DFT results

[r²SCAN] Ba2PdSn3 (Fmmm, No. 69): elastic constant (C44) = 18.4 GPa, elastic constant (C55) = 24.3 GPa, elastic constant (C66) = 19.3 GPa
[r2SCAN+rVV10] RbGa3S5 (P21/c, No. 14): elastic constant (C46) = 2.9 GPa
[r²SCAN] Ba5In6 (P-6m2, No. 187): elastic constant (C11) = 48.0 GPa, elastic constant (C12) = 16.2 GPa, elastic constant (C13) = 14.5 GPa, elastic constant (C33) = 56.9 GPa, elastic constant (C44) = 10.3 GPa
[r2SCAN+U] CaFeF6 (P-1, No. 2): elastic constant (C24) = 14.2 GPa, elastic constant (C25) = 9.6 GPa, elastic constant (C26) = -2.8 GPa, elastic constant (C34) = -4.5 GPa, elastic constant (C35) = -2.0 GPa, elastic constant (C36) = -1.8 GPa
[r2SCAN+U] ZnMn2O4 (I41/a): elastic constant (C11) = 260 GPa, elastic constant (C12) = 111 GPa, elastic constant (C13) = 145 GPa, elastic constant (C33) = 237 GPa, elastic constant (C44) = 85.8 GPa, elastic constant (C66) = 28.7 GPa
[r²SCAN] Ta4CoB (P4/mcc, No. 124): elastic constant (C11) = 393 GPa, elastic constant (C12) = 197 GPa, elastic constant (C13) = 155 GPa, elastic constant (C33) = 424 GPa, elastic constant (C44) = 149 GPa, elastic constant (C66) = 131 GPa
[r²SCAN] HfZr2CoRh2Al3 (Amm2, No. 38): elastic constant (C11) = 177 GPa, elastic constant (C12) = 145 GPa, elastic constant (C13) = 140 GPa, elastic constant (C22) = 228 GPa, elastic constant (C23) = 108 GPa, elastic constant (C33) = 226 GPa
[r²SCAN] LaPdIn4Ga2 (P4/mmm, No. 123): elastic constant (C11) = 111 GPa, elastic constant (C12) = 45.8 GPa, elastic constant (C13) = 60.0 GPa, elastic constant (C33) = 117 GPa, elastic constant (C44) = 39.8 GPa, elastic constant (C66) = 27.9 GPa